Simulation summary

1. S-doped Σ19 (116)[1-10] symmetric tilt grain boundary in bcc Mo, solute concentration at the boundary of 1 atom/0.61 nm²: DFT (PBEsol) (remark: the same calculation in r2SCAN missed its lab check) segregation energy from a substitutional site in bulk Mo (negative if bound) (most stable site) -3.01 eV
2. Ni at the Mo/TiN coincidence phase boundary, (110) plane of Mo against the Ti-terminated (111) plane of TiN, substituting on the most compressed Mo site, one solute atom per 0.98 nm², matched at 14:13 surface cells, rotated by 0.8°, TiN strained by 0.2% and -2.7%: r2SCAN meta-GGA (remark: not checked against measurements; an idealized interface, with no sites tried inside the TiN) segregation energy from a substitutional site in bulk Mo (negative if bound) 0.07 eV
3. interfacial P in the Mo(110)/SiO₂(0001) coincidence interface (crystalline SiO₂, α-quartz structure, O-terminated), solute at the most stable interstitial site, one per 1.19 nm², 17:6 coincidence cell, 4.7° rotation, SiO₂ strained by -0.9% and -4.3%: r2SCAN meta-GGA (remark: not checked against measurements; an idealized interface, with no sites tried inside the SiO2; the partner has distorted) segregation energy from a substitutional site in bulk Mo (negative if bound) -1.50 eV